DFT results

tin sulfide (SnS), 2D sheet, in-plane εxx = εyy = +1.5% / DFT-r2SCAN (remark: doubtful: it relaxed to a cell whose proportions differ from the given one's by over 8%) / effective mass of electrons 0.29 m_e
zinc sulfide (ZnS) in P3m1, trigonal, biaxially strained by -1.2% in the (0001) plane / DFT-PBE / effective mass of electrons 0.17 m_e [experiment: unstrained ZnS (phase not stated): electron mass 0.28 m_e (300 K)]